With GGA-PBEsol, we obtain for the (100) face of tetragonal Ca₄NPd₂ (I4/mmm) (11.7 Å thick layer) a surface energy γ of 0.7 J m-2.